First-principles data

When C₂Fe₄GeSc₂Si (Amm2, no. 38) is calculated with SevenNet-l3i5 (machine-learned potential), the B_0 is 147 GPa.
When Co₂Ir₃Mo (P1̄, no. 2) is calculated with PBEsol, the B_0 is 311 GPa.
When Sc4CoNi3 (P4/mmm) is calculated with r²SCAN (remark: doubtful), the B_0 is 110 GPa.
We ran PET-MAD-S 1.6 (machine-learned potential) on PSSb₂Sc₄ (Cmmm, no. 65) and found that its B_0 is 76 GPa.